First-principles data

Crystal, Space group, Functional, net spin moment [μB per atom]
Ti₃MoGe₄Sb₄, No. 12, DFT (r2SCAN), 0.00
NaInGe₂, No. 20, r2SCAN+rVV10, 0.00